DFT results

Q: What does DFT (LDA) give for cubic In (I-43d, no. 220) (ε_biax = -1% in the (001) plane) (remark: doubtful: the k-mesh, or the interpolation on it, may be too coarse)?
A: The average DOS within approximately ±0.2 eV of the Fermi level is 0.519 states/eV per atom.